{"formula": "Li2PbGeS4", "sg": "No. 121", "xc": "the RPA on formation and cohesion (on r²SCAN's orbitals)", "RPA cohesive energy [eV/atom]": 3.56, "ACFDT-RPA formation energy [eV/atom]": -0.97}